Zr6FeGaSn (P-6) by LDA -> density of states within about 0.2 eV of the Fermi level 1.145 states/eV per atom
TaNb2P3 (Immm, orthorhombic), at 3 gigapascals by WC -> density of states within about 0.2 eV of the Fermi level 0.640 states/eV per atom
Pt8Li (I4/mmm, tetragonal), fixed Pt8Cu cell by GGA-PBEsol -> density of states within about 0.2 eV of the Fermi level 1.014 states/eV per atom, shear modulus (Hill average) 98.17 GPa, Young's modulus (Hill average) 259.9 GPa, elastic constant C11 393.4 GPa, elastic constant C12 147.5 GPa, elastic constant C13 199.0 GPa
Ti3Sn (Cmcm, orthorhombic) by vdW-DF-cx -> density of states within about 0.2 eV of the Fermi level 0.974 states/eV per atom
Sc2RePt3Si4 (P-4m2, tetragonal), fixed Y2RePt3Si4 cell by HSE12 -> density of states within about 0.2 eV of the Fermi level 0.276 states/eV per atom
NiCd8 (I4/mmm, tetragonal) by SG4 -> density of states within about 0.2 eV of the Fermi level 0.387 states/eV per atom
Ba2In7Sn (P-4m2), -1.5% uniaxial strain along [110] by v2-sregTM (remark: doubtful) -> density of states within about 0.2 eV of the Fermi level 0.287 states/eV per atom
In3S4 (Cmmm), -3% uniaxial strain along [010] by r²SCAN -> density of states within about 0.2 eV of the Fermi level 0.135 states/eV per atom, uniaxial stress, positive in tension -3.591 GPa
A15 Nb3Si, under biaxial strain of -2.25% in the (001) plane by OFR2 -> density of states within about 0.2 eV of the Fermi level 1.116 states/eV per atom, mean in-plane stress, positive in tension -8.665 GPa
BaCo2Si (P63/mmc), -3.6% biaxial strain in the (0001) plane by GGA-PBEsol -> density of states within about 0.2 eV of the Fermi level 1.140 states/eV per atom, spin polarisation near the Fermi level -50.32 %, largest spin moment on one atom 0.440 μB, magnetocrystalline anisotropy per volume (positive for an easy axis) -0.186 MJ/m³, orbital moment of the most magnetic element 0.018 μB, energy relative to the unstrained cell 39.23 meV/atom
FeCo4Cu3 (Pmmm), +2% biaxial strain in the (100) plane by r2SCAN-L -> density of states within about 0.2 eV of the Fermi level 0.734 states/eV per atom, spin polarisation near the Fermi level -59.71 %, largest spin moment on one atom 2.734 μB
PbInN (P4/nmm, tetragonal) by revTPSS -> density of states within about 0.2 eV of the Fermi level 0.340 states/eV per atom
BaMg2Cd3 (P4/mmm, tetragonal) by r2SCAN+rVV10 -> density of states within about 0.2 eV of the Fermi level 0.432 states/eV per atom
Ta3Sb4 (I4/mmm, tetragonal) by MS-B86bl -> density of states within about 0.2 eV of the Fermi level 0.438 states/eV per atom
Ru7Rh (P-6m2, hexagonal) by r2SCAN+rVV10 -> density of states within about 0.2 eV of the Fermi level 0.799 states/eV per atom
Nb2CoNi3 (Cmmm, orthorhombic) by r²SCAN -> density of states within about 0.2 eV of the Fermi level 1.040 states/eV per atom
InSbSe2 (C2/c, monoclinic) by GGA-PBEsol -> density of states within about 0.2 eV of the Fermi level 0.212 states/eV per atom
V2CrSi6 (C222, orthorhombic), under biaxial strain of +3% in the (100) plane by revTPSS -> density of states within about 0.2 eV of the Fermi level 0.631 states/eV per atom
NiPd4In (Cmmm, orthorhombic) by r²SCAN -> density of states within about 0.2 eV of the Fermi level 0.656 states/eV per atom, spin polarisation near the Fermi level -45.97 %, shear modulus (Hill average) 52.43 GPa, Young's modulus (Hill average) 142.3 GPa, largest spin moment on one atom 0.855 μB, Poisson's ratio (Hill average) 0.357
kotulskite (PdTe) by r²SCAN -> density of states within about 0.2 eV of the Fermi level 0.503 states/eV per atom, mean Fermi velocity 5.909 10⁵ m/s
NbS2 (R-3m, rhombohedral), uniaxial strain ε = +3% along [1-100] by r2SCAN+D3(BJ) -> density of states within about 0.2 eV of the Fermi level 0.622 states/eV per atom, mean Fermi velocity 4.375 10⁵ m/s, energy relative to the unstrained cell 7.625 meV/atom, uniaxial stress, positive in tension 4.118 GPa
Ba2PtIrSb2 (P-6m2, hexagonal) by OFR2 -> density of states within about 0.2 eV of the Fermi level 0.898 states/eV per atom
PtAu2AgIn2 (R3m), at 6 GPa by GGA-PBEsol -> density of states within about 0.2 eV of the Fermi level 0.374 states/eV per atom
Cu3NiTe4 (P-43m, cubic), fixed Cu3ZnTe4 cell by LDA -> density of states within about 0.2 eV of the Fermi level 0.613 states/eV per atom